| crystal | symmetry | case | method | EA [eV] |
|---|---|---|---|---|
| Cd3MgS2Se2 | R3m, rhombohedral | (11-20) surface plane, 10.5 Å thick | r²SCAN | 4.0 |